Simulation summary

1. Rh3YB2 (P6/mmm), S dopant on a B site, substituted fraction x = 1/12: HSE12s DOS near EF (about ±0.4 eV) 0.269 states/eV per atom
2. Zn5HgS4Se2 (P3m1), As dopant on a S site (site 1 of 4), substituted fraction x = 1/16: HSE06 (remark: doubtful: the run may have ended in a false, metastable or unconverged electronic or spin state) calculated max. energy gap near EF 1.636 eV, total magnetic moment per cell 0.000 Bohr magnetons, maximum site-projected spin moment 0.074 Bohr magnetons
3. La2ZnPtO6 (C2/m), Li substituting for Zn, 1 in 4: r²SCAN energy of substitution -0.14 eV
4. Nb4CoRh3 (Fmm2): r²SCAN DOS near EF (about ±0.4 eV) 0.963 states/eV per atom